Simulation summary

According to r2SCAN meta-GGA, the tungsten gallium carbide W2GaC in R3m (+2.4% biaxial strain in the (0001) plane) has an atomic volume of 13.4 Å^3/atom.
According to HSE06 hybrid DFT, B20 CoSi in P213 (-1.5% uniaxial strain along [111]) has a strain energy of 2.559 meV atom⁻¹ and a uniaxial normal stress (compression negative) of -5.082 GPa.
According to DFT (PBEsol), the zinc lead phosphide ZnPbP2 in I-42d (on the lattice of ZnSnP2) (remark: doubtful: the gap is so narrow that the bands may be crossed or inverted) has a calculated E_g (direct) of 0.024 eV.
According to DFT (PBEsol), CaMn2Sb2 in P21/m has an atomic volume of 20.8 Å^3/atom.
According to DFT (PBEsol), ordered Sn0.1Si0.9 in Imm2 has a compression modulus of 86 GPa.
At the r2SCAN meta-GGA level, ZrZnAl2 in P4/mmm (at 1.5 GPa) shows a wavenumber of the lowest-lying optical phonon at the Brillouin zone centre (negative if imaginary) of 140.1 cm^-1.
At the HSE06 hybrid DFT level, monoclinic BiBa2SbO6 (+1% uniaxial strain along [100]) shows a calculated band gap of 2.76 eV.
At the rSCAN level, the Hf-Pd-In compound Hf2PdIn in P4/mmm shows a D(E) averaged from about 0.2 eV below to about 0.2 eV above E_F of 0.724 states/eV per atom and an average v_F of 4.028 10⁵ m/s.
At the MACE-MPA-0 (machine-learned potential) level, Nb2PtSi2 in Immm shows a G_H of 98.84 GPa, a Young's modulus (Voigt–Reuss–Hill average) of 262.1 GPa, a Poisson's ratio (Hill) of 0.326, a polycrystalline P-wave velocity of 6.328 km/s, an aggregate shear-wave velocity V_S of 3.216 km/s and a θ_D^el of 433.3 K.
At the TPSS level, the Sr-Au-Al compound SrAu2Al2 in I4/mmm shows an atomic volume of 21.6 Å^3/atom.
At the DFT (PBEsol) level, the beryllium zinc telluride BeZnTe2 in I-42d shows an atomic volume of 24.8 Å^3/atom.
According to r2SCAN meta-GGA, τ-manganese aluminum in P4/mmm has an atomic volume of 13.4 Å^3/atom.
According to vdW-DF3-opt1, FeGa2Si in P63/mmc (-1.2% biaxial strain in the (0001) plane) has a D(E) averaged from about 0.2 eV below to about 0.2 eV above E_F of 0.429 states/eV per atom, a strain energy of 4.559 meV atom⁻¹ and an average in-plane stress (tensile positive) of -4.057 GPa.
At the HSE06 hybrid DFT level, InNa3I2Cl4 in P-1 (+2% biaxial strain in the (001) plane) shows an ε_⊥ (normal to the (001) plane) of -1.511 %.
At the HSE06 hybrid DFT level, SnGeSeTe in P2_1/m (+1% uniaxial strain along [010]) (remark: doubtful: the step to a band edge, which was taken from another method's bands, may not hold here) shows a calculated band gap of 0.80 eV.
According to mBEEF, Ag8BC3 in Pm-3m has a D(E) averaged from about 0.4 eV below to about 0.4 eV above E_F of 0.484 states/eV per atom.
In experiments on ZnN6 (phase not stated), the formation enthalpy is 52 kcal/mol (298.15 K). At the DFT-LDA level, ZnN6 in C2 (remark: doubtful: it includes the strain energy of another functional's geometry) shows an enthalpy of formation of 0.14 eV per atom.
At the DD-r2SCANH level, Ga2GeSe in I-42d shows a calculated E_g (direct) of 1.209 eV.
At the r2SCAN meta-GGA level, Ti2Nb2GeSi in P4mm shows an atomic volume of 16.0 Å^3/atom.
At the DFT (PBEsol) level, SrSn2Bi in P4/mmm shows a compression modulus of 46 GPa.
At the HSE06+D3(BJ) level, Sc2SiGeTe6 in R3 shows a calculated band gap of 0.99 eV.
According to DFT (PBEsol), the molybdenum zinc boride MoZnB4 in Immm (remark: without LO-TO splitting) has an ω_max(Γ) of 914 cm^-1.
At the r2SCAN meta-GGA level, Co2HfSi2 in I4/mmm (+3% biaxial strain in the (100) plane) shows an atomic volume of 13.5 Å^3/atom.
At the r2SCAN meta-GGA level, the rubidium potassium phosphide RbK2P in Fm-3m shows an enthalpy of formation of -0.31 eV per atom.